According to WC, the CuPt5(110) surface (C2/m) (8.0 Å film) (remark: doubtful: it includes the strain energy of another functional's geometry) has a surface energy σ of 2.4 J/m2. According to PBEsol, the BaSI(010) surface (C2/m) (9.5 Å film) has a surface energy σ of 0.3 J/m2. At the r²SCAN level, the Ru3Ca2O8(110) surface (C2/m) (9.9 Å film) shows a surface energy σ of 1.1 J/m2. At the r²SCAN level, the Cu5Pd(100) surface (Cmmm) (7.3 Å film) shows a surface energy σ of 1.7 J/m2.